First-principles data

The (Sr_Zr–V_O) defect complex in m-ZrO2 was studied in r2SCAN meta-GGA, where its E_bind for (Sr_Zr–V_O)[0] from Sr_Zr[2-] + V_O[2+] (energy released on pairing) equals 1.75 eV, its E_bind for (Sr_Zr–V_O)[-] from Sr_Zr[2-] + V_O[+] (energy released on pairing) equals 1.11 eV and its E_bind for (Sr_Zr–V_O)[2-] from Sr_Zr[2-] + V_O[0] (energy released on pairing) equals 0.35 eV. The (H_i–H_i) defect complex in monoclinic HfO2 was studied in HSE06 hybrid DFT, where its E_bind for (H_i–H_i)[2+] from H_i[+] + H_i[+] (energy released on pairing) equals -0.15 eV, its E_bind for (H_i–H_i)[0] from H_i[-] + H_i[+] (energy released on pairing) equals 1.04 eV and its E_bind for (H_i–H_i)[2-] from H_i[-] + H_i[-] (energy released on pairing) equals -0.09 eV. Within PBE0, the (Mg_Si–Mg_Si) defect complex in α-quartz SiO2 in P3_221 (remark: Mg_Si–Mg_Si can rearrange into a lower defect; the host may rearrange around Mg_Si(0)) is found to have an E_bind for (Mg_Si–Mg_Si)[0] from Mg_Si[0] + Mg_Si[0] (energy released on pairing) of 4.12 eV and an E_bind for (Mg_Si–Mg_Si)[-] from Mg_Si[-] + Mg_Si[0] (energy released on pairing) of 3.24 eV. The (Ge_Al–Hf_Al) defect complex in alpha-Al2O3 was studied in HSE06 hybrid DFT (remark: some electrons of Ge_Al–Hf_Al(-4) may be the host's own; Ge_Al–Hf_Al(-4) may not be converged; the host may rearrange around Ge_Al–Hf_Al(-4); some electrons of Ge_Al(-3) may be the host's own; some electrons of Hf_Al(-2) may be the host's own), where its E_bind for n-type limit, EF = Ec (energy released on pairing) equals 1.21 eV.